Relaxed structures from a DFT study of these cases:
- an O vacancy with added 2 H near the interface of HfO2 on GaN(0001)
- an O vacancy near the interface of HfO2 on GaN(0001)

They can include metastable forms and reference structures, such as a clean host or a free molecule. Learned potentials proposed many of the starting structures, and made any amorphous part.

A periodic cell (Ga75H6Hf36N75O72, charge +4), relaxed in r2SCAN:
264
Lattice="11.4785 0 0 -0.4415 11.47 0 0.3635 -0.1144 23.3649" pbc="T T T"
N 1.017 10.352 0.047
N 6.753 0.506 0.083
N 5.813 3.531 0.093
N 2.584 4.148 0.075
N 11.053 4.821 0.128
N 10.297 7.936 0.05
N 0.657 1.862 0.186
N 9.006 2.717 0.177
N 4.885 6.533 0.232
N 7.023 8.73 0.192
N 4.165 9.452 0.181
N 9.385 11.06 0.245
N 8.045 5.728 0.29
N 1.859 7.116 0.256
N 3.703 1.122 0.377
Ga 8.859 9.182 0.642
Ga 4.415 4.706 0.741
Ga 0.568 8.521 0.713
Ga 8.518 0.952 0.806
Ga 7.572 3.899 0.835
Ga 9.871 6.182 0.819
Ga 5.855 10.162 0.833
Ga 2.828 10.726 0.751
Ga 0.162 0.122 0.876
Ga 5.441 1.764 0.853
Ga 10.767 3.073 0.908
Ga 1.274 5.36 0.909
Ga 2.323 2.362 0.975
Ga 6.676 6.967 0.977
Ga 3.561 7.755 0.972
N 4.452 4.693 2.745
N 0.519 8.522 2.705
N 8.902 9.262 2.67
N 2.738 10.792 2.743
N 0.091 0.09 2.803
N 8.485 0.876 2.759
N 5.401 1.661 2.794
N 7.587 3.931 2.791
N 1.366 5.429 2.84
N 9.797 6.21 2.779
N 5.83 10.091 2.788
N 2.298 2.389 2.883
N 10.692 3.131 2.854
N 6.687 6.977 2.873
N 3.584 7.757 2.879
Ga 6.722 0.385 3.42
Ga 3.64 1.091 3.413
Ga 8.908 2.647 3.429
Ga 5.803 3.45 3.409
Ga 8.036 5.708 3.441
Ga 4.902 6.459 3.437
Ga 1.798 7.238 3.417
Ga 10.225 8.019 3.357
Ga 7.152 8.798 3.391
Ga 4.066 9.553 3.423
Ga 0.983 10.275 3.398
Ga 9.342 11.028 3.373
Ga 0.521 1.862 3.478
Ga 2.721 4.186 3.455
Ga 11.087 4.926 3.464
N 10.206 8.009 5.337
N 6.697 0.358 5.372
N 3.607 1.1 5.374
N 0.496 1.87 5.435
N 8.892 2.645 5.402
N 5.802 3.423 5.37
N 2.703 4.174 5.407
N 11.08 4.933 5.424
N 8.007 5.715 5.396
N 4.905 6.475 5.386
N 1.802 7.231 5.378
N 7.129 8.782 5.358
N 4.043 9.533 5.38
N 0.948 10.281 5.372
N 9.329 11.047 5.353
Ga 11.529 0.069 5.995
Ga 8.454 0.85 5.995
Ga 5.372 1.626 5.978
Ga 2.282 2.372 5.986
Ga 10.647 3.152 6.032
Ga 7.565 3.93 5.999
Ga 4.478 4.694 5.988
Ga 1.374 5.453 6.007
Ga 9.768 6.242 6.001
Ga 6.671 7.006 5.987
Ga 3.572 7.752 5.987
Ga 0.479 8.499 5.997
Ga 8.885 9.269 6.001
Ga 5.805 10.045 5.999
Ga 2.714 10.789 5.999
N 5.363 1.614 7.938
N 4.466 4.689 7.932
N 11.51 0.075 7.987
N 8.43 0.85 7.971
N 2.266 2.356 7.963
N 7.559 3.936 7.977
N 1.361 5.436 7.981
N 9.754 6.243 7.968
N 6.647 7.018 7.956
N 3.548 7.745 7.957
N 0.46 8.481 7.968
N 8.867 9.272 7.978
N 5.781 10.044 7.966
N 2.695 10.78 7.968
N 10.637 3.149 8.069
Ga 3.615 1.087 8.549
Ga 0.513 1.844 8.535
Ga 5.771 3.404 8.524
Ga 2.712 4.155 8.51
Ga 0.927 10.251 8.548
Ga 6.666 0.339 8.6
Ga 8.828 2.62 8.567
Ga 11.063 4.991 8.577
Ga 7.977 5.758 8.551
Ga 4.88 6.479 8.552
Ga 1.795 7.226 8.59
Ga 10.175 8.012 8.646
Ga 7.098 8.794 8.625
Ga 4.03 9.509 8.59
Ga 9.289 11.042 8.608
N 3.629 1.074 10.521
N 5.767 3.405 10.47
N 2.727 4.107 10.457
N 7.947 5.799 10.499
N 4.835 6.47 10.51
N 0.902 10.234 10.513
N 6.667 0.353 10.576
N 8.821 2.628 10.649
N 11.036 4.967 10.623
N 1.752 7.173 10.584
N 10.153 8.011 10.627
N 7.07 8.838 10.607
N 4.01 9.499 10.569
N 9.28 11.063 10.585
N 0.501 1.852 10.68
Ga 10.612 3.158 10.817
Ga 7.499 4.024 10.988
Ga 11.503 0.011 11.057
Ga 5.38 1.652 11.148
Ga 2.339 2.351 11.057
Ga 4.466 4.68 11.076
Ga 1.404 5.331 11.067
Ga 6.588 7.055 11.115
Ga 2.666 10.76 11.073
Ga 3.518 7.725 11.174
Ga 0.446 8.478 11.191
Ga 8.397 0.805 11.26
Ga 9.657 6.256 11.294
Ga 8.829 9.276 11.325
Ga 5.727 10.086 11.276
O 7.285 4.26 12.818
O 1.765 4.991 12.902
O 6.154 7.18 12.925
H 8.856 9.473 12.892
O 2.41 10.939 12.896
O 5.51 1.706 13.049
O 2.523 2.242 13
O 4.517 4.561 12.965
O 3.245 7.843 13.039
O 11.045 11.35 13.03
O 9.393 6.27 13.107
O 0.601 8.428 13.108
O 8.254 0.799 13.219
O 5.451 10.331 13.175
H 10.252 10.839 13.276
Hf 1.451 6.721 13.895
Hf 7.448 2.642 13.967
Hf 4.152 0.579 14.072
Hf 0.942 1.478 14.091
Hf 6.136 5.508 14.058
Hf 3.146 3.863 14.193
Hf 4.867 8.453 14.212
H 9.843 1.118 14.494
Hf 1.525 9.72 14.481
O 9.047 3.676 14.806
Hf 7.012 11 14.788
O 11.427 5.79 14.942
O 4.672 6.515 14.876
O 6.783 8.95 14.853
Hf 9.383 5.874 14.996
O 3.499 10.094 15.002
O 2.108 0.394 15.102
O 10.556 1.358 15.115
O 6.141 3.603 15.145
O 1.34 3.039 15.23
O 2.5 5.443 15.311
O 5.601 0.372 15.532
O 3.89 2.311 15.49
O 7.381 6.204 15.524
O 1.908 7.912 15.45
O 7.765 1.491 15.711
O 8.703 10.439 15.733
O 0.041 9.803 15.811
O 9.623 7.659 16.19
O 4.547 8.408 16.344
Hf 0.843 4.685 16.462
Hf 3.59 6.727 16.642
Hf 7.796 8.547 16.554
Hf 9.14 2.814 16.74
Hf 10.321 11.251 16.709
Hf 5.782 2.133 16.797
O 9.131 4.961 17.012
O 6.445 10.156 17.027
Hf 4.377 10.377 16.957
O 4.916 5.255 17.131
Hf 2.483 1.98 17.246
O 0.724 1.044 17.339
O 11.081 3.472 17.423
Hf 11.389 8.23 17.378
O 7.323 3.196 17.547
O 2.434 4.145 17.514
Hf 6.983 5.287 17.602
O 0.302 6.185 17.648
O 3.479 0.284 17.739
O 9.724 1.153 17.885
O 6.97 7.326 17.937
O 1.741 8.645 18.004
O 5.953 0.623 18.237
O 10.637 9.967 18.207
O 4.348 2.627 18.272
O 8.239 9.387 18.642
O 3.416 6.631 18.692
Hf 10.19 5.341 18.801
O 4.506 9.561 18.786
Hf 3.889 4.651 18.991
Hf 11.333 2.015 19.113
O 10.215 7.465 19.107
O 1.853 2.291 19.225
O 8.249 5.583 19.235
Hf 6.463 10.39 19.154
O 5.929 4.655 19.253
O 9.949 3.482 19.587
Hf 2.89 8.554 19.597
Hf 4.343 0.909 19.733
Hf 7.944 7.509 19.815
Hf 9.659 10.244 19.971
O 11.351 0.378 20.332
O 2.578 10.464 20.321
O 8.387 -0.013 20.37
O 6.462 8.801 20.439
O 2.023 4.703 20.522
O 5.338 11.322 20.706
O 5.543 2.317 20.763
O 1.46 7.387 20.792
O 11.419 9.548 20.919
O 10.263 5.676 20.995
O 4.345 4.87 21.103
O 4.008 7.677 21.145
O 9.118 8.615 21.102
O 11.521 2.729 21.216
Hf 6.285 4.351 21.189
O 2.907 1.329 21.282
O 7.986 3.14 21.269
O 6.915 6.405 21.326
Hf 10.957 7.596 21.284
Hf 1.118 11.092 21.427
Hf 7.128 1.189 21.455
Hf 1.927 3.041 21.622
Hf 9.921 3.777 21.68
Hf 2.833 6.175 21.732
Hf 5.756 8.017 22.131
H 9.766 11.067 22.597
H 3.994 1.102 22.728
H 8.261 5.844 22.666

A periodic cell (Ga75H6Hf36N75O72, charge +4), relaxed in r2SCAN:
264
Lattice="11.4785 0 0 -0.4415 11.47 0 0.3635 -0.1144 23.3649" pbc="T T T"
N 10.299 7.943 0.041
N 1.016 10.353 0.043
N 6.76 0.507 0.079
N 5.816 3.539 0.095
N 2.588 4.156 0.064
N 11.056 4.827 0.125
N 0.659 1.865 0.186
N 9.006 2.724 0.182
N 4.889 6.537 0.23
N 7.027 8.732 0.187
N 4.17 9.455 0.178
N 9.389 11.064 0.238
N 8.049 5.73 0.284
N 1.862 7.121 0.263
N 3.707 1.127 0.369
Ga 8.863 9.188 0.635
Ga 4.416 4.71 0.739
Ga 0.57 8.522 0.709
Ga 2.832 10.73 0.741
Ga 8.524 0.957 0.803
Ga 5.446 1.767 0.845
Ga 7.574 3.903 0.837
Ga 9.875 6.188 0.812
Ga 5.86 10.164 0.829
Ga 0.165 0.127 0.873
Ga 10.771 3.077 0.902
Ga 1.278 5.361 0.907
Ga 2.328 2.371 0.961
Ga 6.68 6.97 0.973
Ga 3.567 7.761 0.972
N 4.458 4.696 2.743
N 0.525 8.523 2.701
N 8.908 9.264 2.665
N 2.746 10.793 2.735
N 0.098 0.091 2.8
N 8.491 0.877 2.757
N 5.409 1.663 2.788
N 7.592 3.933 2.792
N 1.374 5.429 2.837
N 9.803 6.213 2.773
N 5.837 10.093 2.784
N 2.306 2.391 2.873
N 10.698 3.134 2.85
N 6.692 6.978 2.869
N 3.593 7.759 2.878
Ga 10.232 8.021 3.35
Ga 6.729 0.387 3.415
Ga 3.646 1.093 3.405
Ga 8.915 2.649 3.425
Ga 5.808 3.451 3.405
Ga 8.043 5.711 3.436
Ga 4.909 6.46 3.436
Ga 1.806 7.239 3.412
Ga 7.159 8.799 3.385
Ga 4.073 9.556 3.418
Ga 0.992 10.277 3.392
Ga 9.35 11.03 3.367
Ga 0.531 1.865 3.468
Ga 2.728 4.186 3.45
Ga 11.093 4.929 3.458
N 10.217 8.008 5.329
N 9.339 11.047 5.349
N 6.706 0.359 5.37
N 3.617 1.1 5.368
N 0.508 1.871 5.426
N 8.901 2.646 5.401
N 5.809 3.422 5.367
N 2.713 4.173 5.403
N 11.09 4.934 5.418
N 8.015 5.716 5.391
N 4.914 6.473 5.385
N 1.814 7.23 5.373
N 7.137 8.781 5.352
N 4.055 9.533 5.376
N 0.962 10.281 5.366
Ga 11.544 0.07 5.981
Ga 8.463 0.849 5.989
Ga 5.381 1.626 5.975
Ga 2.294 2.371 5.981
Ga 10.661 3.152 6.021
Ga 7.571 3.932 5.99
Ga 4.486 4.692 5.987
Ga 1.386 5.451 6.001
Ga 9.777 6.241 5.992
Ga 6.68 7.006 5.983
Ga 3.583 7.752 5.983
Ga 0.491 8.498 5.988
Ga 8.895 9.266 5.989
Ga 5.816 10.044 5.995
Ga 2.728 10.79 5.997
N 5.373 1.611 7.939
N 4.475 4.684 7.934
N 11.532 0.073 7.972
N 8.442 0.848 7.973
N 2.28 2.353 7.957
N 7.564 3.937 7.969
N 1.376 5.432 7.975
N 9.763 6.238 7.959
N 6.657 7.018 7.954
N 3.563 7.745 7.955
N 0.474 8.477 7.957
N 8.879 9.265 7.964
N 5.796 10.04 7.964
N 2.716 10.779 7.968
N 10.654 3.148 8.059
Ga 0.53 1.841 8.53
Ga 8.843 2.629 8.539
Ga 5.78 3.4 8.527
Ga 2.722 4.148 8.518
Ga 7.987 5.757 8.545
Ga 0.947 10.247 8.535
Ga 6.671 0.333 8.592
Ga 3.624 1.088 8.556
Ga 11.078 4.992 8.565
Ga 4.89 6.474 8.551
Ga 1.81 7.223 8.582
Ga 10.189 8.008 8.63
Ga 7.113 8.792 8.623
Ga 4.049 9.505 8.596
Ga 9.316 11.032 8.577
N 3.641 1.076 10.529
N 5.776 3.395 10.476
N 2.733 4.095 10.465
N 7.956 5.795 10.494
N 4.845 6.461 10.508
N 0.929 10.228 10.495
N 6.681 0.345 10.587
N 8.838 2.641 10.625
N 11.049 4.969 10.608
N 1.769 7.169 10.573
N 10.169 8.004 10.607
N 7.093 8.834 10.606
N 4.04 9.492 10.58
N 9.316 11.049 10.554
N 0.513 1.848 10.668
Ga 10.634 3.161 10.796
Ga 11.537 0.004 11.047
Ga 7.505 4.025 10.989
Ga 8.437 0.812 11.124
Ga 2.346 2.343 11.102
Ga 4.47 4.673 11.084
Ga 1.416 5.331 11.065
Ga 6.596 7.052 11.11
Ga 2.69 10.755 11.069
Ga 5.388 1.644 11.16
Ga 3.53 7.717 11.178
Ga 0.461 8.473 11.167
Ga 9.669 6.253 11.279
Ga 8.855 9.266 11.315
Ga 5.758 10.071 11.308
O 7.253 4.261 12.814
O 1.741 4.998 12.904
O 6.13 7.189 12.913
H 8.915 9.464 12.878
O 2.45 10.919 12.884
O 2.497 2.23 13.033
O 4.499 4.556 12.974
O 3.232 7.824 13.043
O 11.078 11.318 13.004
O 5.54 1.663 13.075
O 9.395 6.263 13.088
O 0.585 8.432 13.08
O 8.361 0.79 13.179
O 5.526 10.295 13.217
H 10.326 10.747 13.249
H 9.242 0.879 13.607
Hf 1.419 6.733 13.9
Hf 7.343 2.658 13.99
Hf 6.115 5.534 14.046
Hf 4.053 0.625 14.11
Hf 0.767 1.526 14.176
Hf 3.102 3.867 14.196
Hf 4.828 8.46 14.22
Hf 1.476 9.751 14.45
O 9.006 3.664 14.762
O 11.411 5.771 14.938
O 4.671 6.527 14.897
O 6.758 8.861 14.9
Hf 9.37 5.841 14.975
O 3.445 10.123 15.005
Hf 6.905 10.918 14.963
O 2.025 0.405 15.077
O 10.549 1.357 15.175
O 6.095 3.62 15.156
O 1.341 3.08 15.257
O 2.486 5.473 15.313
O 1.834 7.94 15.45
O 3.846 2.335 15.519
O 7.378 6.165 15.522
O 5.503 0.394 15.582
O 7.713 1.465 15.673
O -0.013 9.812 15.774
O 8.659 10.394 15.774
O 9.621 7.625 16.174
O 4.471 8.428 16.343
Hf 0.836 4.711 16.48
Hf 7.823 8.5 16.566
Hf 10.299 11.314 16.643
Hf 9.176 2.776 16.665
Hf 3.58 6.717 16.656
Hf 5.749 2.135 16.837
O 9.148 4.93 16.989
O 6.389 10.178 16.966
Hf 4.283 10.385 16.977
O 4.916 5.261 17.152
Hf 2.447 2.017 17.302
Hf 11.395 8.269 17.34
O 0.733 1.021 17.429
O 11.092 3.468 17.428
O 7.342 3.171 17.501
O 2.434 4.183 17.535
Hf 6.995 5.254 17.596
O 0.303 6.216 17.654
O 3.437 0.304 17.786
O 9.702 1.154 17.884
O 6.956 7.301 17.936
O 1.74 8.685 18.004
O 10.612 9.975 18.164
O 5.937 0.626 18.254
O 4.321 2.629 18.309
O 8.203 9.379 18.61
O 3.414 6.646 18.705
Hf 10.187 5.345 18.787
O 4.498 9.56 18.79
Hf 3.9 4.664 19.004
Hf 11.299 2.012 19.131
O 10.188 7.471 19.094
Hf 6.446 10.382 19.143
O 5.945 4.605 19.25
O 8.248 5.575 19.217
O 1.811 2.356 19.275
O 9.948 3.5 19.598
Hf 2.871 8.549 19.61
Hf 4.339 0.888 19.766
Hf 7.942 7.502 19.806
Hf 9.663 10.238 19.927
O 8.378 -0.025 20.339
O 2.592 10.463 20.344
O 11.327 0.376 20.352
O 6.459 8.796 20.429
O 2.024 4.723 20.536
O 5.344 11.301 20.715
O 5.54 2.297 20.79
O 1.46 7.389 20.802
O -0.048 9.542 20.872
O 10.253 5.69 20.99
O 4.358 4.888 21.098
O 9.115 8.63 21.086
O 11.493 2.723 21.239
Hf 6.287 4.338 21.195
O 4.006 7.683 21.153
O 2.892 1.323 21.278
O 7.986 3.128 21.269
O 6.92 6.398 21.318
Hf 10.949 7.603 21.27
Hf 7.139 1.174 21.448
Hf 1.108 11.085 21.426
Hf 1.903 3.04 21.593
Hf 9.909 3.794 21.684
Hf 2.839 6.175 21.745
Hf 5.758 8.016 22.124
H 9.768 11.07 22.59
H 3.998 1.108 22.721
H 8.26 5.849 22.662

A periodic cell (Ga75H6Hf36N75O72, charge +3, net moment 1 μB), relaxed in r2SCAN:
264
Lattice="11.4785 0 0 -0.4415 11.47 0 0.3635 -0.1144 23.3649" pbc="T T T"
N 6.729 0.46 0.089
N 8.959 2.65 0.132
N 5.776 3.463 0.092
N 2.563 4.079 0.086
N 10.993 4.763 0.149
N 10.274 7.899 0.062
N 1.004 10.3 0.074
N 0.619 1.741 0.167
N 4.859 6.45 0.172
N 1.827 7.071 0.244
N 7.003 8.675 0.195
N 4.148 9.39 0.173
N 8.017 5.676 0.274
N 9.355 10.995 0.271
N 3.678 1.054 0.362
Ga 0.545 8.481 0.725
Ga 8.836 9.128 0.663
Ga 8.494 0.892 0.809
Ga 7.547 3.84 0.817
Ga 4.371 4.635 0.755
Ga 9.841 6.145 0.824
Ga 5.837 10.114 0.829
Ga 2.809 10.664 0.758
Ga 0.132 0.035 0.911
Ga 5.407 1.695 0.864
Ga 2.277 2.288 0.933
Ga 10.739 2.982 0.868
Ga 1.24 5.298 0.876
Ga 6.646 6.906 0.961
Ga 3.548 7.687 0.952
N 4.434 4.636 2.744
N 0.503 8.463 2.713
N 8.883 9.204 2.684
N 2.725 10.734 2.745
N 0.07 0.023 2.826
N 8.467 0.819 2.759
N 5.381 1.605 2.799
N 10.671 3.066 2.822
N 7.569 3.874 2.775
N 1.347 5.371 2.812
N 9.774 6.16 2.779
N 5.814 10.036 2.783
N 2.275 2.328 2.853
N 6.663 6.917 2.858
N 3.57 7.694 2.858
Ga 6.707 0.332 3.424
Ga 3.614 1.041 3.411
Ga 8.893 2.592 3.425
Ga 5.791 3.395 3.409
Ga 2.693 4.122 3.44
Ga 11.068 4.863 3.441
Ga 8.018 5.649 3.437
Ga 4.884 6.399 3.437
Ga 1.782 7.172 3.41
Ga 10.209 7.962 3.369
Ga 7.133 8.737 3.389
Ga 4.05 9.493 3.416
Ga 0.97 10.217 3.409
Ga 9.32 10.974 3.388
Ga 0.503 1.806 3.468
N 10.198 7.954 5.345
N 6.693 0.309 5.373
N 3.593 1.052 5.368
N 0.485 1.818 5.412
N 8.883 2.591 5.389
N 5.796 3.374 5.367
N 2.69 4.121 5.394
N 11.071 4.876 5.399
N 7.999 5.657 5.391
N 4.895 6.419 5.38
N 1.794 7.171 5.371
N 7.12 8.725 5.353
N 4.033 9.477 5.37
N 0.939 10.23 5.372
N 9.318 10.998 5.357
Ga 11.521 0.026 6.002
Ga 8.452 0.804 6.015
Ga 5.361 1.577 5.974
Ga 2.26 2.32 5.99
Ga 10.642 3.095 6.033
Ga 7.564 3.87 6.007
Ga 4.462 4.637 5.986
Ga 1.357 5.392 6.011
Ga 9.767 6.176 6.001
Ga 6.664 6.948 5.981
Ga 3.562 7.696 5.983
Ga 0.478 8.449 5.995
Ga 8.879 9.223 6.002
Ga 5.797 9.994 5.989
Ga 2.706 10.74 5.996
N 5.36 1.571 7.929
N 4.46 4.637 7.931
N 6.647 6.963 7.947
N 3.547 7.693 7.948
N 5.781 9.998 7.946
N 11.51 0.037 7.974
N 8.445 0.807 7.99
N 2.246 2.311 7.952
N 10.641 3.094 8.018
N 7.569 3.877 7.983
N 1.346 5.38 7.988
N 9.763 6.175 7.973
N 0.469 8.442 7.958
N 8.872 9.233 7.974
N 2.695 10.737 7.957
Ga 3.599 1.055 8.533
Ga 5.778 3.357 8.522
Ga 2.702 4.098 8.521
Ga 7.977 5.701 8.538
Ga 4.878 6.428 8.546
Ga 6.671 0.297 8.584
Ga 0.489 1.806 8.604
Ga 8.877 2.579 8.619
Ga 11.053 4.886 8.616
Ga 1.791 7.173 8.581
Ga 10.184 7.962 8.607
Ga 7.1 8.748 8.598
Ga 4.03 9.465 8.573
Ga 0.919 10.226 8.552
Ga 9.317 11.002 8.638
N 3.624 1.05 10.493
N 5.776 3.368 10.473
N 2.722 4.061 10.468
N 7.953 5.753 10.502
N 4.845 6.426 10.506
N 4.026 9.458 10.543
N 0.917 10.206 10.501
N 6.667 0.312 10.552
N 0.507 1.789 10.623
N 8.855 2.59 10.649
N 1.762 7.133 10.573
N 10.169 7.97 10.582
N 7.081 8.792 10.561
N 9.32 11.019 10.632
N 11.027 4.883 10.66
Ga 7.525 3.961 10.977
Ga 2.685 10.734 11.038
Ga 5.363 1.599 11.105
Ga 2.312 2.295 11.086
Ga 4.461 4.635 11.075
Ga 1.395 5.293 11.065
Ga 6.591 7.022 11.097
Ga 0.46 8.46 11.14
Ga 11.55 -0.033 11.231
Ga 8.408 0.773 11.234
Ga 9.693 6.207 11.172
Ga 3.529 7.693 11.151
Ga 5.749 10.04 11.245
Ga 10.645 3.064 11.26
Ga 8.838 9.244 11.277
O 7.335 4.221 12.824
O 1.774 5.043 12.899
O 6.211 7.179 12.922
H 8.811 9.187 12.86
O 2.574 10.914 12.854
O 5.447 1.702 13.028
O 2.48 2.25 13.017
O 4.527 4.561 12.972
O 3.289 7.82 13.028
O 0.588 8.459 13.048
O 9.317 6.556 13.092
H 9.104 7.516 13.069
O 5.585 10.211 13.138
O -0.13 11.33 13.1
O 8.134 0.757 13.154
Hf 7.205 2.53 13.854
Hf 1.516 6.834 13.861
H 9.814 3.489 14.026
Hf 6.123 5.5 14.041
Hf 3.983 0.666 14.143
Hf 0.634 1.576 14.063
Hf 3.056 3.891 14.149
Hf 4.908 8.505 14.189
Hf 1.378 9.917 14.369
O 9.161 3.769 14.692
Hf 7.068 11.032 14.749
O 11.403 5.814 14.836
O 4.73 6.575 14.894
O 6.818 8.966 14.94
O 3.38 10.214 15.038
O 1.993 0.521 15.059
O 6.124 3.599 15.122
Hf 9.416 6.051 15.179
O 10.583 1.537 15.337
O 1.375 3.125 15.258
O 2.515 5.544 15.282
O 1.812 8.016 15.434
O 5.612 0.413 15.484
O 3.878 2.378 15.512
O 7.4 6.087 15.506
O 7.772 1.561 15.636
O 0.003 9.877 15.829
O 8.698 10.531 15.831
O 9.617 7.756 16.207
O 4.507 8.508 16.31
Hf 0.846 4.769 16.407
Hf 3.578 6.816 16.61
Hf 10.829 -0.062 16.672
Hf 9.247 2.769 16.689
Hf 7.817 8.738 16.669
Hf 5.826 2.165 16.786
O 9.245 4.995 16.947
Hf 4.347 10.46 16.941
O 4.97 5.362 17.125
O 6.407 10.22 17.089
Hf 2.494 2.103 17.216
Hf -0.003 8.374 17.366
O 0.811 1.093 17.531
O 7.389 3.258 17.472
O 11.151 3.551 17.471
O 2.461 4.26 17.459
Hf 7.031 5.326 17.589
O 0.308 6.299 17.572
O 3.494 0.393 17.749
O 9.751 1.247 17.937
O 7.002 7.383 17.923
O 1.8 8.787 17.997
O 4.373 2.707 18.225
O 10.634 10.059 18.211
O 5.991 0.718 18.258
O 3.371 6.686 18.649
O 8.234 9.467 18.689
Hf 10.272 5.424 18.825
O 4.5 9.69 18.807
Hf 3.957 4.706 18.858
O 8.33 5.671 19.148
O 10.293 7.542 19.128
Hf 11.397 2.135 19.174
Hf 6.454 10.471 19.196
O 1.909 2.592 19.298
O 5.971 4.739 19.275
O 9.986 3.579 19.633
Hf 2.914 8.652 19.611
Hf 4.349 0.953 19.737
Hf 7.96 7.558 19.824
Hf 9.691 10.35 19.975
O 11.403 0.464 20.334
O 8.399 0.08 20.401
O 2.562 10.528 20.372
O 6.464 8.848 20.453
O 5.792 -0.074 20.743
O 5.573 2.365 20.74
O 1.597 4.976 20.746
O 1.482 7.617 20.822
O 4.088 4.666 20.971
O 10.207 5.772 21.025
O 11.365 9.671 21.023
O 4.059 7.652 21.056
O 9.116 8.683 21.094
Hf 6.179 4.346 21.227
O 2.941 1.394 21.25
O 11.552 2.779 21.27
O 7.942 3.281 21.281
O 6.898 6.411 21.28
Hf 10.95 7.684 21.281
Hf 7.152 1.266 21.497
Hf 1.986 3.188 21.52
Hf 1.119 11.198 21.503
Hf 9.938 3.851 21.701
Hf 2.764 6.26 21.689
Hf 5.758 7.999 22.108
H 9.757 10.972 22.622
H 3.986 1.042 22.712
H 8.243 5.797 22.65
